First-principles data

Task: estimate the r2SCAN meta-GGA result for a (01-12)-oriented surface of hexagonal beryllium in #194 (15.8 Å thick slab, cleaved between atomic layers 0.44 Å apart, reconstructed in a 2.26 × 10.60 Å surface cell, Be atom 0.23 Å below the topmost atom).
Answer: nearest-neighbour Be-Be distance 2.176 angstrom